DFT results

* initially bare monoclinic HfO2(-111), then modified (O replaced by 2 Br: 5.3 per nm²), recoil ejection of HfBr2 from the surface, kick along the outward normal to the group HfBr2 as a whole, which has 3 Hf-Br and 1 Hf-O bonds to the surface and whose Hf lies 2.07 Å below the highest atom, 1.31 nm² cell at 0 K: DFT-r2SCAN mean Bader charge ⟨q_O⟩ of its bonding partners before the recoil -1.20 e